First-principles data

aqueous [Pd(OH)3(H2O)]⁻, square planar, singlet by ωB97M-V/SMD//B3LYP-D4 with no outer waters -> lowest Pd–OH Wiberg bond index 0.40, maximum Pd–OH Wiberg bond index 0.48, Wiberg bond index (WBI) of the Pd–water bond 0.21